Calculated properties

r²SCAN run on CuScSn2S5 in Cmc21 finished: bulk elastic modulus = 52 GPa
r²SCAN+rVV10 run on intermetallic K2AgBi in Cmcm finished: bulk elastic modulus = 19 GPa
r²SCAN+U run on O12P3V2 in P2_1/c finished: bulk elastic modulus = 65 GPa
r²SCAN+rVV10 run on Al2SeTe3Zn in P1 finished: bulk elastic modulus = 39 GPa
r²SCAN run on niobium vanadium silicide (Nb2V3Si4) in P2_1/c finished: bulk elastic modulus = 199 GPa
r²SCAN run on SrRhBN in P4/nmm finished: bulk elastic modulus = 129 GPa
r²SCAN+rVV10 run on thallium monotelluride in I4/mcm finished: bulk elastic modulus = 33 GPa
r²SCAN run on Ba2CoCu2O2S2 in I4/mmm finished: bulk elastic modulus = 85 GPa
r²SCAN+rVV10 run on Cu2HgSe2SiTe2 in Fmm2 finished: bulk elastic modulus = 61 GPa
r²SCAN run on intermetallic Mn2ZnAl in P4/mmm finished: bulk elastic modulus = 86 GPa
r²SCAN run on lanthanum iron boride (La2Fe5B4) in Fmmm finished: bulk elastic modulus = 141 GPa
r²SCAN+rVV10 run on AsLa4Se3 in Pm-3m finished: bulk elastic modulus = 76 GPa